Computed values

Within r²SCAN+rVV10 with HSE06 band edges, F-43m CuBr(110) on P-4m2 AlInAs2(100) [zincblende (110)] (remark: not checked against measurements) is found to have a valence offset (film less substrate) of -0.61 eV and a conduction offset (film less substrate) of 0.18 eV.
Within DFT (r2SCAN), Ir2Si/Ga2AsP (110) is found to have an interface energy of 0.64 J/m².
Within r²SCAN+rVV10, Mg3Nb6O11 (01-12) covered by NdTe (100) is found to have a shortest distance across of 2.24 Å and an interface dipole of 0.27 eV.
Within DFT (r2SCAN), a film of crystalline Al3W on amorphous ZrO2, with 4.5 O/nm² at the interface (remark: a learned potential made the glass; this method failed its lab check) is found to have an effective work function of 3.619 eV.
Within r²SCAN with HSE06 band edges, AuCu/diamond (110) (remark: this method failed its lab check) is found to have an electron barrier of 3.99 eV and a hole barrier of 1.31 eV.
Within r²SCAN+rVV10, AlSb (110) covered by GaSb (110) (remark: this method missed its lab check) is found to have a conduction offset (film less substrate) of -0.53 eV. As measured, the interface of GaSb with AlSb has a conduction band offset of 0.49 eV (AlSb's edge is the higher).
Ta5B6/3C-SiC (110) was studied in r²SCAN with HSE06 band edges (remark: this method failed its lab check), where its electron barrier equals 0.53 eV and its hole barrier equals 1.69 eV.
Within r²SCAN+rVV10 with HSE06 band edges, cubic CdSe (110) covered by MoO3 (100) is found to have a valence offset (film less substrate) of -2.45 eV and a conduction offset (film less substrate) of -0.64 eV.
Within DFT (r2SCAN), Mo2B/3C-SiC (110) is found to have an interface energy of 2.88 J/m².
amorphous Zn0.6Sc0.4O1.03N0.11/GaN was studied in r²SCAN with hybrid band edges (remark: a learned potential made the glass; this method failed a lab check: barrier for electrons), where its electron barrier equals 0.391 eV.
β-MoTe2 (001) covered by RuAl (111) was studied in r²SCAN+rVV10, where its work of separation equals 2.04 J/m², its shortest distance across equals 2.59 Å and its contact potential equals -0.35 eV.
ZrSi2 on Ga2AsSb(110) was studied in r²SCAN with HSE06 band edges (remark: this method failed a lab check: a barrier's change between two contacts on one III–V crystal; this method failed a lab check: a barrier's change between two nitrides or other such compounds on Si or Ge), where its electron barrier equals -0.07 eV and its hole barrier equals 0.48 eV.
Within r²SCAN+rVV10, Nb3Ge (110) covered by TmTl (110) is found to have a work of separation of 2.88 J/m², a shortest distance across of 2.86 Å and a contact potential of 0.19 eV.
the BaTiO3/K0.5Ag0.5NbO3 interface, strained to K0.5Ag0.5NbO3 (001) was studied in a dielectric-dependent hybrid with spin–orbit coupling (remark: this method failed a lab check: barrier for electrons), where its electron barrier from the first layer into the second equals -0.419 eV.
Within DFT (r2SCAN), an interfacial Zn_Ge or Zn_Si defect in the Si0.5Ge0.5/Si(001) heterostructure (1.69×10¹⁴ per cm²) (remark: the alloy is an ordered stand-in) is found to have a segregation energy (from the interior of Si) of -0.43 eV, a segregation energy (from the interior of Si0.5Ge0.5) of 0.07 eV and a partition energy (inside Si0.5Ge0.5 less inside Si) of -0.50 eV.
Within r²SCAN+rVV10, Co2FeAl (110) covered by ZrW2 (110) is found to have a work of separation of 4.39 J/m², a shortest distance across of 2.47 Å and a contact potential of -0.96 eV.
IrSi/AlGaSb2 (001) was studied in DFT (r2SCAN), where its interface energy equals 0.71 J/m².
YSb (100) covered by Cr (100) was studied in r²SCAN+rVV10, where its work of separation equals 1.75 J/m², its shortest distance across equals 2.68 Å and its contact potential equals -0.30 eV.
TaPt2 on diamond(111) was studied in r²SCAN with HSE06 band edges (remark: this method failed its lab check), where its electron barrier equals 4.15 eV and its hole barrier equals 1.14 eV.
Within r²SCAN+rVV10 with HSE06 band edges, NiPS3 (001) covered by NaBiO3 (0001) is found to have a valence offset (film less substrate) of -0.98 eV and a conduction offset (film less substrate) of -1.34 eV.
Within r²SCAN+rVV10, Fd-3m LaPt2(111) on P-3m1 BaMg2Bi2(0001) (remark: this method failed a lab check: work of separation) is found to have a work of separation of 1.98 J/m².
Sr0.5Ca0.5HfO3/KNbO3 on AgTa0.25Nb0.75O3(001) was studied in a dielectric-dependent hybrid with spin–orbit coupling, where its hole barrier from the first layer into the second equals -0.264 eV, its calculated first layer's gap equals 6.305 eV and its calculated second layer's gap equals 2.962 eV.
Within DFT (r2SCAN), a film of Zr3Ni on amorphous Al2O3 (remark: a learned potential made the glass) is found to have a work function of the parted electrode of 3.398 eV and a unrelaxed work of separation of 3.572 J/m².
P4/nmm BaHfN2(001) on Fm-3m CaSe(100) was studied in r²SCAN+rVV10 with HSE06 band edges, where its valence offset (film less substrate) equals -0.21 eV and its conduction offset (film less substrate) equals -0.91 eV.